| Crystal | Symmetry | Case | Functional | Result | experimental value |
|---|---|---|---|---|---|
| Cu5Sb4Te5(0001) surface | R3m | - | r²SCAN | Ead of F using r²SCAN -0.16 eV | - |
| lanthanum yttrium oxide | R-3 | - | r²SCAN | rigidity modulus 49 GPa; E 130 GPa | - |
| copper metavanadate | C2/c | - | r2SCAN+U | D_calc 3.70 g/cc; signed distance to the hull of all other phases (positive above) 9 meV per atom | - |
| CaPt2As | Pnma | - | HSE | calculated VBM–CBM gap 0.00 eV | - |
| NpAl3 | Pm-3m | - | r²SCAN | D_calc 6.80 g/cc; signed distance to the hull of all other phases (positive above) 31 meV per atom; cohesive energy of the solid 4.13 eV atom⁻¹; DOS at the Fermi level 0.48 per eV per atom | density 6.817 g/cm³ (X-ray density) |
| boron nitride | P6_3mc | - | r2SCAN+D4 | rigidity modulus 409 GPa; E 914 GPa | BN (cubic (c-BN), F-43m): shear modulus 405 GPa; BN (α, P63/mmc): Young's modulus 84.83 GPa (ceramic, 298 K, hot-pressed, parallel to pressing direction) |
| HfTaMoO6 | P4_2nm | start: r²SCAN | G0W0 from r2SCAN | r2SCAN+G0W0 band gap 2.73 eV; minimum direct quasiparticle gap within a single spin channel (G_0W_0, r²SCAN starting point) 2.80 eV; spin splitting of the conduction band edge (r2SCAN+G0W0) 0.00 eV; valence band edge spin splitting (G0W0 on r2SCAN) 0.00 eV | - |
| BiGa2S4(110) surface | P4/nnc | - | r²SCAN | surface energy per unit area 0.33 J m-2 | - |